Calculated properties

Formula, Symmetry, System, Method, Result, experiment
Ca(N₃)₂, "Fddd, No. 70", evaluated at temperature T = 300 K, r2SCAN, lattice thermal conductivity 3.1 W m-1 K-1; lattice thermal conductivity κl in the absence of isotopic disorder 3.2 W m-1 K-1; lattice thermal conductivity κL for 100 nm grains 2.8 W m-1 K-1; lattice thermal diffusivity αL 1.5 mm²/s; heat-capacity-weighted anharmonic linewidth (% of frequency) 2.6, -
copper vanadium oxide CuVO₄, "Imma, No. 74", evaluated at temperature T = 600 K, r²SCAN+rVV10, lattice thermal conductivity 4.2 W m-1 K-1; lattice thermal conductivity κl in the absence of isotopic disorder 4.2 W m-1 K-1; lattice thermal conductivity κL for 100 nm grains 3.9 W m-1 K-1; lattice thermal diffusivity αL 1.2 mm²/s; heat-capacity-weighted anharmonic linewidth (% of frequency) 7.7; third-order force as a percentage of the second-order force for classical thermal displacements 22, -
MgCN2, R-3m, at 600 K, r2SCAN, lattice thermal conductivity 13 W m-1 K-1; lattice thermal conductivity κl in the absence of isotopic disorder 13 W m-1 K-1; lattice thermal conductivity κL for 100 nm grains 11 W m-1 K-1; lattice thermal diffusivity αL 4.1 mm²/s; heat-capacity-weighted anharmonic linewidth (% of frequency) 4.7, -
Cs₂B₁₂Cl₁₂, "R3̄, No. 148", evaluated at temperature T = 300 K, r2SCAN, a-axis lattice thermal conductivity 0.20 W m-1 K-1; LTC along the b-axis 0.20 W m-1 K-1; κ_lat (c axis) 0.14 W m-1 K-1, -
SrMo3O6(PO4)2, P21/m, at 300 K, r²SCAN+U, lattice thermal conductivity 2.0 W m-1 K-1; lattice thermal conductivity κl in the absence of isotopic disorder 2.0 W m-1 K-1; lattice thermal conductivity κL for 100 nm grains 1.7 W m-1 K-1; lattice thermal diffusivity αL 0.94 mm²/s; heat-capacity-weighted anharmonic linewidth (% of frequency) 2.2, -
BaNi(SO₄)₂, "C2/m, No. 12", evaluated at temperature T = 300 K, r²SCAN+U, lattice thermal conductivity 1.8 W m-1 K-1; lattice thermal conductivity κl in the absence of isotopic disorder 1.9 W m-1 K-1; lattice thermal conductivity κL for 100 nm grains 1.6 W m-1 K-1; lattice thermal diffusivity αL 0.92 mm²/s; heat-capacity-weighted anharmonic linewidth (% of frequency) 3.7, -
GaAsO₄, "C222₁, No. 20", evaluated at temperature T = 600 K, r2SCAN, lattice thermal conductivity 3.3 W m-1 K-1; lattice thermal conductivity κl in the absence of isotopic disorder 3.3 W m-1 K-1; lattice thermal conductivity κL for 100 nm grains 2.6 W m-1 K-1; lattice thermal diffusivity αL 1.3 mm²/s; heat-capacity-weighted anharmonic linewidth (% of frequency) 3.6, -
strontium vanadium oxide Sr₂V₂O₇, "C2/m, No. 12", evaluated at temperature T = 300 K, r2SCAN, a-axis lattice thermal conductivity 4.0 W m-1 K-1; LTC along the b-axis 2.1 W m-1 K-1; κ_lat (c axis) 2.5 W m-1 K-1, -
Mn2Ru(CN)6, P-31m, at 300 K, r2SCAN, lattice thermal conductivity 3.9 W m-1 K-1; lattice thermal conductivity κl in the absence of isotopic disorder 3.9 W m-1 K-1; lattice thermal conductivity κL for 100 nm grains 2.8 W m-1 K-1; lattice thermal diffusivity αL 1.9 mm²/s; heat-capacity-weighted anharmonic linewidth (% of frequency) 3.2, -
AgRu(SO₄)₂, "C2/m, No. 12", evaluated at temperature T = 300 K, r2SCAN, a-axis lattice thermal conductivity 1.6 W m-1 K-1; LTC along the b-axis 2.8 W m-1 K-1; κ_lat (c axis) 0.79 W m-1 K-1, -
MnP₄O₁₁, "P2₁/c, No. 14", evaluated at temperature T = 300 K, r²SCAN+U, a-axis lattice thermal conductivity 1.1 W m-1 K-1; κ_lat (c axis) 1.3 W m-1 K-1, -
aluminate sodalite Ca₄Al₆O₁₂S, -, evaluated at temperature T = 300 K, r2SCAN, lattice thermal conductivity 4.7 W m-1 K-1; lattice thermal conductivity κL for 100 nm grains 3.1 W m-1 K-1; lattice thermal diffusivity αL 2.6 mm²/s, -
A-site-ordered perovskite GdCu₃Fe₄O₁₂, -, evaluated at temperature T = 600 K, r²SCAN+U, lattice thermal conductivity 3.2 W m-1 K-1; lattice thermal conductivity κL for 100 nm grains 2.5 W m-1 K-1; lattice thermal diffusivity αL 0.83 mm²/s; Wigner coherence term as a percentage of total κL 23, -
Tl₃PO₄, "P6₃, No. 173", evaluated at temperature T = 300 K, r2SCAN, κ_lat (c axis) 1.2 W m-1 K-1, -
Cs₂Al₂O(AsO₄)₂, "P1̄, No. 2", evaluated at temperature T = 300 K, r2SCAN, lattice thermal conductivity 1.4 W m-1 K-1; lattice thermal conductivity κl in the absence of isotopic disorder 1.4 W m-1 K-1; lattice thermal diffusivity αL 0.82 mm²/s; heat-capacity-weighted anharmonic linewidth (% of frequency) 3.3, -
cubic Gd₂O₃, -, evaluated at temperature T = 300 K, r2SCAN, lattice thermal conductivity 11 W m-1 K-1; lattice thermal diffusivity αL 4.9 mm²/s, thermal conductivity = 0.1 W/(cm K)